DFT results

orthorhombic La₂Zn₃Ge₆ [Cmcm]
functional: r2SCAN
unscreened free-carrier plasma energy ħω_p: 2.48 eV
minimum Drude plasma frequency over polarization directions: 1.37 eV
first (lowest) plasmon energy: 14.63 eV
solar absorptance αs (opaque): 45 %
visible light transmittance of a 10 nm film: 14 %
spectral width of the indefinite-permittivity range: 0.00 eV

cubic ScTe [Fm3̄m]
functional: r2SCAN+rVV10
DOS at EF: 0.73 per eV per atom

orthorhombic Pb₃O₂(TeO₃) [Cmc2₁]
functional: r2SCAN+rVV10
6s orbital population per Pb atom (occupied states): 1.7
Pb 6s-band center vs. VBM (occupied states): -5.75 eV
6p orbital population per Pb atom (occupied states): 1.1
Pb 6p-band center vs. VBM (occupied states): -2.63 eV
5s orbital population per Te atom (occupied states): 1.3
Te 5s-band center vs. VBM (occupied states): -8.54 eV

monoclinic K₂Zn₃SnP₄ [Cm]
functional: r2SCAN shifted to the HSE06 gap
computed onset–gap separation (E_onset − E_gap): 0.82 eV
threshold energy for direct absorption of 10 per micrometer: 2.71 eV
optical absorption coefficient for vertical transitions at a wavelength of 589 nm: 4.5 per μm
theoretical maximum power conversion efficiency of a 0.5 μm thick solar cell from direct absorption: 18.6 %